a-In–Ga–Zn–O with cation ratio In:Ga:Zn = 4:1:1, O atom (bonded to 3 In and 1 Ga; 3.23 Å from the defect) at an O vacancy holding one H (charge +1; as H on metal; the missing O was bonded to 3 In and 1 Zn; nearest metals In at 2.0 Å, In at 2.2 Å, Zn at 2.3 Å, In at 2.4 Å and Zn at 3.2 Å)
functional: LAK on r²SCAN geometries
remark: such values missed their lab check; a learned potential made the glass
quadrupole coupling C_Q of ¹⁷O: 1.97 MHz

a shorted capacitor of tetragonal (P4mm) BaTiO3 (001) between O-ended RuO2(110) electrodes, 11 cation planes thick, ending in BaO, rutile RuO2 strained to fit the film, single domain, at the interface that the polarization points toward
functional: r²SCAN+rVV10
remark: not checked against measurements; an interface reacted
areal density of contacts from the film's O to the electrode's Ru: 1.3 per nm²
shortest length of contacts from the film's O to the electrode's Ru: 1.93 Å
mean length of contacts from the film's O to the electrode's Ru: 1.93 Å
areal density of contacts from the film's Ba to the electrode's O: 11.4 per nm²
shortest length of contacts from the film's Ba to the electrode's O: 2.57 Å
mean length of contacts from the film's Ba to the electrode's O: 2.85 Å

wurtzite ZnO with Mg on 16.7% of the cation sites, (0001) film at 0% biaxial strain, one quasi-random Zn40Mg8O48 cell
functional: r²SCAN
remark: the same calculation in HSE06 missed its lab check
calculated band gap (counting any defect levels): 1.67 eV

amorphous Al2O3 film on amorphous SiO2, O atom (bonded to 3 Al at 1.77 to 1.88 Å; 2.3 Å from the defect's centre; 3.7 Å into the amorphous Al2O3 from the interface) at interstitial H (charge -1; 2.2 Å into the amorphous Al2O3 from the interface) in a stack
functional: r²SCAN ΔSCF on HSE06 geometries
remark: atoms' shifts narrowly missed their lab check; one small model of the interface; includes a wider rearrangement of the stack
core-level O 1s binding-energy shift (relative to the mean line inside the amorphous Al2O3 without the defect): -0.30 eV

monoclinic HfZrO4 (Pc), Mn substitutional on Hf (Mn_{Hf}), total magnetic moment 3 μB for q = 0 and 4 μB for q = -1
functional: DD-r²SCAN
transition level above valence band (0/-1): 2.08 eV
transition level below conduction band (0/-1): 4.25 eV

amorphous SiO2 with 4.1 OH/nm², reaction O-H* + HfI4 → O-HfI3* + HI at a full inhibitor layer of trimethoxy(propyl)silane (bound by Si(nPr)(OMe)3 + H* → SiC5H13O2* + CH4O; 2.8 per nm²), less one molecule per cell,, 1.45 nm² surface unit cell
functional: r²SCAN+rVV10
remark: one patch of a glass that a learned potential made; the slab has a lower form
reacting H-I distance at the transition state: 1.77 Å
reacting Hf-O distance at the transition state: 2.01 Å
reacting O-H distance at the transition state: 1.36 Å
reacting Hf-I distance at the transition state: 3.41 Å

gaseous ZnHEt, name: ethylhydridozinc
functional: binary-encounter-Bethe (BEB) theory on Hartree-Fock orbitals with an ωB97M-V threshold
remark: not checked against measurements
total electron-impact ionization cross section at 70 eV: 8.99 Å²
total electron-impact ionization cross section at 100 eV: 8.79 Å²
total electron-impact ionization cross section at 200 eV: 7.19 Å²
total electron-impact ionization cross section at 500 eV: 4.48 Å²
total electron-impact ionization cross section at 1000 eV: 2.83 Å²

Si dangling bond (backed by two N and one O) with added H near the interface of Si4O5N2 on Si(001), at a depth of 4.1 Å in amorphous Si4O5N2 from interface 1
functional: HISS
remark: one site in one model; shallow levels aren't counted; a lower structure may be missing
stable charge across the gap of Si: 0.00 e

aqueous half-reaction [Pt(OH)2(H2O)4]²⁺ + 2 e⁻ ⇌ [Pt(OH)2(H2O)2] + 2 H2O
functional: PBE0-D3(BJ)/SMD//B3LYP-D4 with 12 explicit outer waters
remark: the method's mean absolute error on like measurements is 0.19 V
standard reduction potential vs SHE: 0.88 V

H/Ru(0001) (1 ML, fcc hollow), surface Ru atom (bonded to 2 H and 9 Ru, and to S of the adsorbate; 0.1 Å above the adsorbate-free surface's top heavy atom; one of 3 alike) beside reacted COS (turned into CHOS (with H from the slab, on Ru)), coverage = 0.99/nm2
functional: PBEsol ΔSCF on r²SCAN+rVV10 geometries
remark: its lab check passed, but had no case like this; other products may be lower
core-level Ru 3d5/2 binding energy (from the Fermi level, calibrated to one measured line): 279.91 eV
core-level Ru 3d5/2 binding-energy shift (relative to the substrate's own line): -0.08 eV

hexagonal Ti5Si3 (P63/mcm), Ti vacancy (V_{Ti}), Ti sublattice, 6g sites
functional: RPBE + defect scattering theory
remark: not checked against measurements; only the initial slope, as a whole at.% may add far less
residual resistivity in the dilute limit (averaged over directions): 64.3 μΩ cm per at.%

dissociation of an isolated NbF2Cl2 molecule into NbF2Cl and Cl⁻ upon capture of a free electron
functional: B2GP-PLYP-D3(BJ)//ωB97X-D3(BJ)
remark: not checked against measurements
thermochemical threshold energy at 0 K: 0.60 eV

otherwise H-passivated 4H-SiC(000-1) surface with bilayer-high steps, reaction SiHCl3(g) → SiCl3* + H* (dissociative adsorption) at two neighbouring atoms of a step's edge (bare Si and bare Si), surface cell area 2.62 nm²
functional: transition-state theory on ωB97M-V//r²SCAN+rVV10
remark: r2SCAN+rVV10 missed its lab check on barriers; a barrierless path may exist; a spin crossing wasn't calculated; a structure isn't fully relaxed; its electronic state is in doubt
log10 of the rate of crossing the barrier in s⁻¹ (from the gas at 1 Torr, per free site, 1100 °C): 3.7
log10 of the rate of crossing the barrier in s⁻¹ (from the gas at 1 Torr, per free site, 1350 °C): 3.6
log10 of the rate of crossing the barrier in s⁻¹ (from the gas at 1 Torr, per free site, 1600 °C): 3.6

one Ru atom on free-standing graphene with a single C vacancy, at the transition state for passing through
functional: r²SCAN+rVV10
remark: the spin state depends on the k-mesh
Hirshfeld moment of Ru: 0.76 μB
net spin moment: 0.96 μB

Si(001)/Si2N2O system, Si dangling bond (backed by three Si, a centre of the Pb family) near the interface, 0.8 Å into the Si from interface 1, total charge 0, reaction: Si• + H2 → Si-H + H
functional: LC-ωPBE + transition-state theory with a kT/h prefactor
remark: one path at one site in one model; the released atom ends up bonded, not free; an end point may not be fully relaxed; the same calculation in HSE06 missed its lab check
log10 of the zero-point-corrected forward rate per second (at 125 °C): 3.7
log10 of the zero-point-corrected forward rate per second (at 400 °C): 7.7

bare TiSi2 (001) substrate (C54 phase), surface Ti atom (bonded to 8 Si, and to 2 N of the adsorbate; 1.8 Å below the adsorbate-free surface's top heavy atom) beside intact adsorbed N2, coverage = 0.64/nm2
functional: RPBE ΔSCF on r²SCAN+rVV10 geometries
remark: its lab check passed, but had no case like this; the thin slab distorts; the surface is metastable, as it has a lower form; its calibration, in a metal, may not carry over; a bond of the surface opens
core-level Ti 2p3/2 binding energy (from the Fermi level, calibrated to one measured line): 454.16 eV

gas-phase dissociation FeCp(SiH3)(CO)2⁺ → Fe(SiH3)(CO)2⁺ + Cp
functional: ωB97M-V//ωB97X-D3(BJ)
remark: not checked against measurements; the double hybrid and the other functionals disagree; spin-contaminated
dissociation energy at 0 K: 3.83 eV

[Sr(H3SiO4)(H2O)6]+ (solvent: water), dodecahedral, singlet, ligand bound by 1 O and 1 OH, protonated at O ×2 and coordinated O; ligand, in any protonation state: silicate
functional: ωB97M-V/SMD//B3LYP-D4 with 12 explicit outer waters
total intrinsic atomic orbital charge on the outer waters: 0.43 e

self-trapped holes (a peroxide at charge +2) in amorphous InGaZnO4 of low density (4.75 g/cm³), on atoms within a few Å of an O site at the top of the valence band, originally bonded to Ga at 1.85 Å, Zn at 1.99 Å, In at 2.07 Å, Fermi level at the conduction band minimum, against the perfect film
functional: r²SCAN
remark: a learned potential made the glass; not checked against measurements, and a related check on crystals missed; one site in one model; the holes would rather be in the valence band
formation energy (charge +2): 3.41 eV

pair of neutral Na and Mg atoms in vacuum, lowest electronic state found, unrestricted calculation
functional: scalar-relativistic ωB97M-V
remark: unlike r2SCAN's
net number of unpaired spins (0.6 Å apart): 1

rutile-structured TiO2 with 2 yttrium substituted for titanium and 1 missing oxygen atom per 16 formula units, most stable of the configurations tested, unstressed P1 structure, axes as in ideal rutile with a ≤ b
functional: LDA
remark: the same calculation in PBEsol on the r2SCAN+rVV10 structure missed its lab check; the rutile cell is partly reconstructed; the rutile cell can't hold a distortion that may lower it
optical permittivity along a: 6.37
optical permittivity along b: 6.29
optical permittivity along c: 7.24

Si-I, Zr in an interstitial position (Zr_{i}), minimum-energy configuration at every charge state
functional: r²SCAN
remark: the spin is unsure
relaxation volume (charge +1, Fermi level at the valence band top): 16.2 Å³
relaxation volume (charge +1, Fermi level at the conduction band bottom): 13.4 Å³
slope of the formation energy with tensile biaxial strain in the (001) plane (charge +1, Fermi level at the valence band top): -124 meV/%
slope of the formation energy with tensile strain under uniaxial stress along [110] (charge +1, Fermi level at the valence band top): -58 meV/%

HF attack on a TaO(OH)2-OTaO(OH)2 cluster representing Ta2O5 with Ta–O bond rupture in aqueous medium, with 3 more explicit water molecules and 1 mol dm⁻³ etchant, entering group attaches to the metal first, not the most favourable route found
functional: LC-ωPBE-D3(BJ)/SMD//B3LYP-D4
remark: this method missed its lab check; the metal has fewer neighbors than in many solids, so may react far more easily than its film; the metal may hold too few waters; ωB97M-V's barriers on metals are below measured ones; forms with a further bridge, which can be much lower, were left out
Gibbs energy barrier at 25 °C (largest rise from the reactants or any minimum reached first): 99.1 kJ/mol

gas-phase dissociative ionization e⁻ + Pd(allyl)(NH2) → Pd(allyl) + NH2⁺ + 2 e⁻
functional: B2GP-PLYP-D3(BJ)//ωB97X-D3(BJ)
remark: not checked against measurements
thermochemical threshold energy at 0 K: 14.13 eV